Simulation summary

Formula	System	Functional	Remark	V_O filling energy per ½N$_2$ (charge 0 vacant, -1 occupied, ε$_F$ at the CBM, negative if energy is released) [eV]	V_O filling energy per ½N$_2$ (charge +2 vacant, -1 occupied, ε$_F$ at the CBM, negative if energy is released) [eV]
N on O's site in amorphous InGaZnO4	at an O site originally bonded to Ga at 1.86 Å, Zn at 1.97 Å, In at 2.21 Å	HSE06	a learned potential made the glass; not checked against measurements, and a related check on crystals missed; one site in one model	-0.07	-0.24